DFT results

According to r²SCAN with semicore states, the 99 O atoms in amorphous 1:2:1 indium-gallium-zinc oxide (pristine, quenched model 5) (remark: such values missed their lab check; a learned potential made the glass) has a mean size of the quadrupole coupling C_Q of ¹⁷O (over all) of 4.12 MHz, a mean size of the quadrupole coupling C_Q of ¹⁷O (over the 65 bonded to 3 metals) of 4.90 MHz and a mean size of the quadrupole coupling C_Q of ¹⁷O (over the 33 bonded to 4 metals) of 2.54 MHz.
At the DFT-r2SCAN level, amorphous 3:1:1 indium-gallium-zinc oxide (no defects) (remark: such values missed their lab check; a learned potential made the glass) shows a mean size of the quadrupole coupling C_Q of ¹⁷O (mean over 8 quenched samples) of 3.35 MHz, a mean size of the quadrupole coupling C_Q of ¹⁷O (lowest of 8 quenched samples) of 3.06 MHz, a mean size of the quadrupole coupling C_Q of ¹⁷O (highest of 8 quenched samples) of 3.56 MHz, a scatter (1σ) of the mean size of the quadrupole coupling C_Q of ¹⁷O (over 8 quenched samples) of 0.16 MHz, a mean size of the quadrupole coupling C_Q of ⁶⁷Zn (mean over 8 quenched samples) of 22.2 MHz and a mean size of the quadrupole coupling C_Q of ⁶⁷Zn (lowest of 8 quenched samples) of 19.4 MHz.